First-principles data

Within r²SCAN+rVV10, monoclinic KMgHF2 in P2/m is found to have a shear modulus of 46 GPa and a Young's modulus of 110 GPa. trigonal CsSrBiO3 in P3 (temperature: 300) was studied in Boltzmann equation in PET-MAD, on a structure that the potential relaxed and DFT didn't, where its mean lattice thermal conductivity at 300 K by the Boltzmann equation in a learned potential equals 1.28 W/(m K), its lattice thermal conductivity in its best direction at 300 K by the Boltzmann equation in a learned potential equals 1.65 W/(m K), its lattice thermal conductivity in its worst direction at 300 K by the Boltzmann equation in a learned potential equals 0.54 W/(m K), its ratio of the best direction's lattice thermal conductivity to the worst's at 300 K by the Boltzmann equation in a learned potential equals 3.08, its mean lattice thermal conductivity with one isotope of each element at 300 K by the Boltzmann equation in a learned potential equals 1.28 W/(m K) and its mean width of the phonons, as a share of their frequency, at 300 K by the Boltzmann equation in a learned potential equals 4.70 %.